{"compound": "silicon (Si)", "system": "substitutional Ta (Ta_Si), neutral, 1 unpaired electron", "method": "r2SCAN", "remark": "rough, as its electronic state depends on the k-points", "Ta–Si distance to the 4 nearest Si neighbors [Å]": 2.50}